Calculated properties

formula  space group  theory  energy of formation [eV per atom]
TiTaSiGe  Pmmn  MACE-MPA-0 (machine-learned potential)  -0.33